| Compound | Symmetry | Method | Result |
|---|---|---|---|
| Sc2VNi9 | P4/mmm | HSE06 | DOS near E_F (about ±0.4 eV) 0.317 states/eV per atom |
| La5YAs6 | C2/m | PBEsol | DOS near E_F (about ±0.4 eV) 0.183 states/eV per atom; polycrystalline shear modulus in the Voigt-Reuss-Hill approximation 43.20 GPa; isotropic Young's modulus in the Voigt–Reuss–Hill (VRH) scheme 108.2 GPa; Poisson's ratio (Hill) 0.252; longitudinal sound velocity v_l (polycrystalline) 4.599 km s⁻¹; transverse elastic wave velocity in the polycrystal 2.649 km s⁻¹ |